Rh2BiAsS2 (space group P2_1) was studied in DFT-PBEsol, where its electron effective mass m* equals 0.61 m0.
Within DFT-PBEsol, ferroelectric orthorhombic ZrO2 (biaxial ε∥ = +1.5%, (010) plane) is found to have an electron effective mass m* of 1.23 m0.